1. (101) face of α-cristobalite (SiO$_2$) bearing 4.9 single silanols (≡Si–OH) per square nanometre, reaction O-GeCl3* + NH3 → O-GeCl2(NH2)* + HCl (co-reactant's ligand exchange; following O-H* + GeCl4 → O-GeCl3* + HCl; the grafted Ge is bonded to one O of the surface), 1.63 nm² cell: transition-state theory on HSE06-D3(BJ)//r2SCAN+rVV10 with a ωB97M-V cluster correction (remark: r2SCAN+rVV10 missed its lab check on barriers; the products lie above the transition state) log_10 k(300 °C) for barrier crossing by the adsorbed reactant (k in s⁻¹) 6.3, log_10 k(400 °C) for barrier crossing by the adsorbed reactant (k in s⁻¹) 7.2
2. β-Si$_3$N$_4$(0001) terminated with 6.0 NH$_2$ and 6.0 NH groups per nm², reaction N-H* + AlBr3 → N-AlBr2* + HBr (first ligand exchange), 1.50 nm² cell: transition-state theory on RPBE//r2SCAN+rVV10 (remark: r2SCAN+rVV10 missed its lab check on barriers; a higher saddle may lie on the way; the saddle may be that of another motion) log_10 k(100 °C) for barrier crossing by the adsorbed reactant (k in s⁻¹) -5.2, log_10 k(200 °C) for barrier crossing by the adsorbed reactant (k in s⁻¹) -1.2, log_10 k(300 °C) for barrier crossing by the adsorbed reactant (k in s⁻¹) 1.4, log_10 k(400 °C) for barrier crossing by the adsorbed reactant (k in s⁻¹) 3.2
3. otherwise clean germanium (001)-(2×1) surface, reaction CH3* → CH2* + H* (decomposition of an adsorbed fragment; the group's H moves to a surface Ge atom that is bonded to its site, and its C atom bonds to a surface Ge atom that is bonded to its site) at neighbouring atoms of two dimers in one row (Ge-CH3 and Ge-H), 2.56 nm² cell: transition-state theory on rev-vdW-DF2//r2SCAN+rVV10 (remark: r2SCAN+rVV10 missed its lab check on barriers) decadic logarithm of the kinetic constant for passing over the barrier, k in s⁻¹, at 300 °C -2.4, decadic logarithm of the kinetic constant for passing over the barrier, k in s⁻¹, at 400 °C -0.1, decadic logarithm of the kinetic constant for passing over the barrier, k in s⁻¹, at 500 °C 1.5
4. Si(100)-(2×1), with one H on each dimer atom, reaction Si-H* + SiH2(NMe2)2 → Si-SiH2(NMe2)* + HNMe2 (ligand exchange on a hydrogen-ended surface), 1.18 nm² cell: transition-state theory on HSE06-D3(BJ)//r2SCAN+rVV10 with a ωB97M-V cluster correction (remark: not checked against measurements; a higher saddle may lie on the way) log_10 k(100 °C) for barrier crossing by the adsorbed reactant (k in s⁻¹) -4.4, log_10 k(200 °C) for barrier crossing by the adsorbed reactant (k in s⁻¹) -0.9, log_10 k(300 °C) for barrier crossing by the adsorbed reactant (k in s⁻¹) 1.4, log_10 k(400 °C) for barrier crossing by the adsorbed reactant (k in s⁻¹) 3.0